Formula, Space group, Theory, Result
SrMg2V2O8, I41cd, r2SCAN meta-GGA, ⟨q_Bader⟩(Sr) 1.69 e; ⟨q_Bader⟩(Mg) 1.77 e; ⟨q_Bader⟩(V) 2.26 e; ⟨q_Bader⟩(O) -1.22 e
CeCr2Si2C, P4/mmm, r2SCAN meta-GGA, R(450 nm) 45 %; R(550 nm) 44 %; R(633 nm) 48 %; R(650 nm) 48 %